{"formula": "Si2H6(ads) → 2 SiH3(ads) on Mo(110) with 7.1 preadsorbed F atoms per nm²", "case": "A = 1.12 nm²", "xc": "RPBE//rev-vdW-DF2", "remark": "the layer rearranges into a higher form than its reference, and a lower one may exist; an adsorbed state may be short-lived; further bonds break past the saddle", "reverse activation energy relative to the separately adsorbed products [eV]": 0.83}
{"formula": "dissociation of adsorbed CH2 into adsorbed CH and H on I-precovered Ir(111) (5.8 I atoms per nm²)", "case": "A = 1.03 nm²", "xc": "rev-vdW-DF2", "remark": "this method missed its lab check on clean surfaces' barriers; the saddle is mainly another motion than the bond's breaking", "reverse activation energy relative to the separately adsorbed products [eV]": 0.78}
{"formula": "the reaction CuCl* → Cu* + Cl* on Al-terminated θ-CuAl2(001) precovered with 6.8 CH3 per nm²", "case": "1.46 nm² cell", "xc": "r²SCAN+rVV10//rev-vdW-DF2", "remark": "the same calculation in rev-vdW-DF2 missed its lab check on clean surfaces' barriers; the surface itself rearranges; the layer rearranges into a higher form than its reference, and a lower one may exist; an adsorbed atom has sunk below the surface; the saddle has no imaginary mode on a rigid slab", "reverse activation energy relative to the separately adsorbed products [eV]": 1.04}
{"formula": "the reaction SiH2Cl2* → SiHCl2* + H* on Si-terminated C54-TiSi2(111) precovered with 8.8 Si per nm²", "case": "1.36 nm² cell", "xc": "RPBE//rev-vdW-DF2", "reverse activation energy relative to the separately adsorbed products [eV]": 1.55, "ETS relative to the gas-phase reactant [eV]": 1.29}
{"formula": "surface reaction SiH4* → SiH3* + H* over Rh(111) in the presence of 1.9 adsorbed acac groups per nm²", "case": "1.57 nm² cell, acac: acetylacetonate", "xc": "RPBE//rev-vdW-DF2", "remark": "an adsorbed state may be short-lived; the saddle is mainly another motion than the bond's breaking", "reverse activation energy relative to the separately adsorbed products [eV]": 1.84}
{"formula": "the reaction H2* → 2 H* on Ru(0001) precovered with 1.3 cymene per nm²", "case": "1.59 nm² cell, cymene: p-cymene", "xc": "r²SCAN+rVV10//rev-vdW-DF2", "remark": "the same calculation in rev-vdW-DF2 missed its lab check on clean surfaces' barriers; the top lies below the separated reactants or products", "reverse activation energy relative to the separately adsorbed products [eV]": 0.82, "ETS relative to the gas-phase reactant [eV]": -0.64}
{"formula": "formation of CHC* and H* from C2H2* on the Al/Ni-terminated NiAl(110) slab with Al preadsorbed at an areal density of 12.8 nm⁻²", "case": "A = 0.94 nm²", "xc": "RPBE//rev-vdW-DF2", "remark": "an adsorbed state may be short-lived; the barrier may be too high, as the path starts above the reactants' lowest state", "reverse activation energy relative to the separately adsorbed products [eV]": 0.61}
{"formula": "reaction RuO4* → RuO3* + O* on Al-terminated RuAl(100) precovered with 16.7 O per nm²", "case": "A = 1.07 nm²", "xc": "RPBE//rev-vdW-DF2", "remark": "the surface itself rearranges; the layer rearranges into a lower form than its reference; an adsorbed state may be short-lived; the layer has a lower arrangement that the search missed; a reactant or product has no intact minimum", "reverse activation energy relative to the separately adsorbed products [eV]": 2.14}